Simulation summary

Task: estimate the r²SCAN result for FeLa3O7 [Cmcm, No. 63].
Answer: calculated smallest direct gap 0.36 eV

Task: estimate the r²SCAN+rVV10 result for BaTe2F10 [C2/c, No. 15].
Answer: calculated smallest direct gap 5.72 eV and calculated E_gap with SO coupling 5.50 eV